First-principles data

Crystal	System	Theory	Remark	Result
In at the Cu(111)/TiN(111) coincidence interface with Ti-terminated TiN	0.66 nm² of interface per solute atom, surface cell ratio 4:3, relative rotation 30°, residual TiN strain -2.4% / -2.4%	r2SCAN meta-GGA	this method missed its lab check; an idealized interface, with no sites tried inside the TiN; the conductor would break within itself first	Rice-Wang change in cleavage work per impurity atom (negative when embrittling), impurity left on the Cu side of the cleaved interface -1.09 eV; change in work of separation per unit area (solute on the Cu fracture surface) -0.26 J m-2
reaction of Ga(CH3)3 with HI to form Ga(CH3)2I and CH4 in the gas phase	-	transition-state theory with Eckart tunneling on PW6B95-D3(BJ)//ωB97X-D3(BJ)	the same calculation in ωB97M-V missed its lab check on rates	log₁₀ of the second-order rate constant (cm³ molecule⁻¹ s⁻¹) in the infinite-pressure limit at 100 °C -15.4; log₁₀ of the second-order rate constant (cm³ molecule⁻¹ s⁻¹) in the infinite-pressure limit at 200 °C -14.9; log₁₀ of the second-order rate constant (cm³ molecule⁻¹ s⁻¹) in the infinite-pressure limit at 300 °C -14.5; log₁₀ of the second-order rate constant (cm³ molecule⁻¹ s⁻¹) in the infinite-pressure limit at 400 °C -14.2